formula, space group, method, density [g/cm³]
Zn3Ce, Cmcm, r2SCAN, 7.25